compound & space group & system & theory & remark & result \\
\hline
Hf(NEt2)4 adsorbed on dried amorphous SiO2, with strained, exposed Si and 1.4 free OH per nm² & - & coverage 0.34 per nm², intact & r2SCAN+rVV10 & one small patch, and a learned potential made the glass; the surface is metastable, as it has a lower form; at best metastable, as a reacted form is lower in r2SCAN+rVV10 & q$_{ads}$ (Bader, net) 0.10 e; adsorption-induced vacuum level shift -0.77 eV \\
cubic W & Im$\bar{3}$m & S on a lattice site & r²SCAN & the same calculation in PBEsol missed its lab check & lowest principal value of the force dipole tensor (positive when it dilates the crystal) -2.3 eV; second-largest principal component of the elastic dipole tensor (positive if the defect expands the lattice) -1.8 eV; highest principal component of the elastic dipole tensor, P$_{max}$ (positive for expansion of the host) -1.8 eV \\
isolated neutral O–Ca diatomic system & - & lowest electronic state found, positive if the Ca end is positive & scalar-relativistic r2SCAN & - & dipole moment with the atoms 1.4 Å apart 4.66 D; dipole moment with the atoms 1.5 Å apart 5.92 D \\
the reaction CCCC* → CCC* + C* on Si-terminated PtSi(011) (axes b < a < c) & - & - & harmonic transition-state theory on optB88-vdW//rev-vdW-DF2 & the same calculation in rev-vdW-DF2 missed its lab check on barriers; the surface itself rearranges & log₁₀ of the forward rate constant k$_f$ (s⁻¹) at 200 °C -18.0; log₁₀ of the forward rate constant k$_f$ (s⁻¹) at 300 °C -12.7; log₁₀ of the forward rate constant k$_f$ (s⁻¹) at 400 °C -8.9; common logarithm of the rate constant of the back reaction in s⁻¹ per site, at 300 °C and unit coverages 7.3 \\